Calculated properties

r²SCAN predicts that Hf6MnAsP in P-6, No. 174 (ferromagnetic) has an electronic DOS in a window of about ±0.4 eV centered on the Fermi energy of 0.632 states/eV per atom and a spin polarization P close to the Fermi level of -1.48 %.
MACE-MPA-0 (machine-learned potential) predicts that Ca4CuO5 in I4/m, No. 87 has a V/N of 13.3 Å3/atom.
PBEsol predicts that PtIrNi in P3m1 (on the lattice of PtCoNi) has an electronic DOS in a window of about ±0.2 eV centered on the Fermi energy of 1.560 states/eV per atom.
r2SCAN+D3(BJ) gives FeGaI6 in Cm a magnetization M of 0.62 μB/atom.
PBEsol predicts that ZrTe in P-6m2 (+3% uniaxial strain along [1-100]) (remark: doubtful: the average over energy may be far from the value at the Fermi level itself, and can even change the other way) has an electronic DOS in a window of about ±0.2 eV centered on the Fermi energy of 0.164 states/eV per atom.
rev-vdW-DF2 gives ordered SnSe0.5Te0.5 in Pmn2_1, No. 31 (remark: doubtful: the gap is so narrow that the bands may be inverted) a hole effective mass (harmonic mean over directions) of 0.202 m0.
PET-MAD-S 1.6 (machine-learned potential) gives Pt2AgSn4 in R-3m, No. 166 a V/N of 22.3 Å3/atom.
rev-vdW-DF2 gives Zr3GeP in P-1, No. 2 (remark: doubtful: it includes the strain energy of another functional's geometry) an energy relative to the Cmcm ordering of 106.2 meV atom⁻¹.
r2SCAN+rVV10 predicts that Ni6Al5Ga in Cmmm, No. 65 has an electronic DOS in a window of about ±0.4 eV centered on the Fermi energy of 0.433 states/eV per atom.
r2SCAN+D4 gives Cs2H2SSe in P-1, No. 2 (P = 1.5 GPa) a hole effective mass (harmonic mean over directions) of 0.848 m0.
MACE-MPA-0 (machine-learned potential) gives FeCo2Ir2ZnGa2 in Fmm2 a G_Hill of 77.04 GPa, a Young's modulus (Voigt–Reuss–Hill average) of 204.0 GPa, a largest normal-mode wavenumber at the simulation cell's Brillouin-zone center of 232.0 cm-1, an energy relative to the P4mm ordering of -1.971 meV atom⁻¹, a ν (Hill average) of 0.324 and a longitudinal wave speed c_L in a polycrystal of 4.942 km s⁻¹.
HSE12s gives Li5Si in P-62m, No. 189 an electronic DOS in a window of about ±0.2 eV centered on the Fermi energy of 0.248 states/eV per atom.
PBEsol predicts that ordered Sc0.75Al0.25N in P2/m, No. 10 (+1.5% (100) biaxial strain) has a V/N of 10.8 Å3/atom.
DD-RSH-CAM predicts that TlNaBi2Ti4O12 in Amm2, No. 38 has a calculated band gap of 3.73 eV.
PBEsol gives Fe2BiSbO8 in Immm, No. 71 a V/N of 11.1 Å3/atom.
PET-OMat-S (machine-learned potential) predicts that Co4Fe5Ni in P2/m, No. 10 has a G_Hill of 64.63 GPa, a Young's modulus (Voigt–Reuss–Hill average) of 172.5 GPa, a ν (Hill average) of 0.334, a longitudinal wave speed c_L in a polycrystal of 5.584 km s⁻¹, a transverse acoustic velocity v_T in polycrystalline form of 2.786 km s⁻¹ and an elastic Debye temperature θ_D of 413.0 K.